Compound & Case & Method & Remark & Result \\
\hline
CH3C(CH2)NH2 adsorbed on the Co/Si-terminated CoSi2(110) surface & - & optB88-vdW//rev-vdW-DF2 & the same calculation in rev-vdW-DF2 missed its lab check on binding energies & ΔG_ads (harmonic approximation, 200 °C, 10 Pa) -0.28 eV; ΔG_ads (harmonic approximation, 300 °C, 10 Pa) 0.02 eV; ΔG_ads (harmonic approximation, 400 °C, 10 Pa) 0.32 eV \\
zircon (ZrSiO4) & complex formed by a phosphorus substitutional on silicon and an yttrium substitutional on zirconium (P_Si–Y_Zr), charge 0, atom: Y with 8 O at 2.22 to 2.44 Å, part of the defect & PBEsol ΔSCF on r²SCAN geometries & such values missed their lab check, which had only other elements & Y 3d XPS chemical shift vs. Y on the Zr site (q = -1) 0.44 eV \\
Al(N(CH3)2)(Me-amd) adsorbed on Al/Cu-terminated θ-CuAl2(101) & Me-amd: N,N'-dimethylacetamidinate & rev-vdW-DF2 & - & d_min(Al–Cu), adsorbate Al to surface Cu 2.32 Å; shortest Al_ads–Al_surf distance 2.85 Å; d_min(N–Al), adsorbate N to surface Al 2.00 Å; maximum Al–N bond distance in the adsorbate 1.97 Å; maximum C–N bond distance in the adsorbate 1.48 Å; Al–C bond length in the adsorbate 2.33 Å \\
amorphous SiO2 with 2.1 OSiMe3 and 2.1 OH per nm² & etch step (*O)3Si(OH) + HF(g) + HF(g) → (*O)2SiF(OH) + *OH + HF(g) (HF breaking the Si-O back bond, with a second HF as the proton's relay), at the Si that starts bonded to O at 1.60, O at 1.61, O at 1.62 and O at 1.65 Å, whose 1.60 Å bond breaks, 1.45 nm² cell & transition-state theory on HSE06-D3(BJ)//r²SCAN+rVV10 with a CCSD(T) cluster correction & r2SCAN+rVV10 missed its lab check on barriers; a higher saddle may lie on the way; one patch of a glass that a learned potential made; one site of one small amorphous model & log10 of the elementary-step rate constant in s⁻¹ from the adsorbed state at T = 25 °C -16.0; log10 of the elementary-step rate constant in s⁻¹ from the adsorbed state at T = 250 °C -4.5; log10 of the elementary-step rate constant in s⁻¹ from the adsorbed state at T = 600 °C 1.6 \\